First-principles data

## α-alumina (R-3c, no. 167), Si incorporated on the Al sublattice paired with C incorporated on the O sublattice, charge 0, spin 1/2, about C1 symmetry, nucleus: O with 3 Al at 1.88 to 1.98 Å and 1 Si at 1.92 Å, 2.66 Å from the atom with the most spin
HSE06 results
net p spin on the atom (in its PAW sphere): 0.017 electrons